Simulation summary

1. bare Ir(111) slab, surface Ir atom (bonded to 9 Ir, and to C and Co of the adsorbate; 0.1 Å above the adsorbate-free surface's top heavy atom) beside the adsorbed product of the step CCTBA → CO* + C11H10Co2O5* (CCTBA dissociates at its Co-C bond), θ = 0.98 nm⁻²: r2SCAN ΔSCF on r2SCAN+rVV10 geometries (remark: its lab check passed, but had no case like this; the product may have lower forms) BE(Ir 4f7/2) relative to the Fermi edge with single-line experimental calibration 60.39 eV, XPS chemical shift of Ir 4f7/2 from the substrate component -0.42 eV, initial-state contribution to the substrate-referenced iridium 4f7/2 binding-energy shift -0.49 eV, final-state term of ΔE<sub>B</sub>(Ir 4f7/2) relative to the substrate peak 0.07 eV
2. aqueous cleavage of the B-O bond of [BF3-OSiH3]⁻ (a cluster model of borosilicate glass) by water (helped by H3PO4), direct mechanism with no adduct intermediate, 3 additional explicit waters, etchant concentration 1 mol/L: ωB97M-V/C-PCM//B3LYP-D4 (remark: this method missed its lab check) Gibbs free energy barrier at 25 °C (largest rise from the reactants or any preceding minimum) 125.9 kJ/mol, base-10 logarithm of the per-bond Eyring rate in s⁻¹ at 25 °C and an etchant concentration of 1 mol L⁻¹ -9.3